ωB97M-V/SMD//B3LYP-D4 with no outer waters gives the aqueous conversion of [NbO(NH2OH)(OH)3(H2O)] (distorted octahedral, singlet, ligand bound by 1 O on N, protonated at amine N) to [NbO(NH2O)(OH)2] (trigonal bipyramidal, singlet, ligand bound by 1 O on N and 1 amine N) (balanced by liquid water; ligand, in any protonation state: hydroxylamine) (remark: not checked against measurements) a standard Gibbs energy change at 25 °C of -8.4 kJ/mol.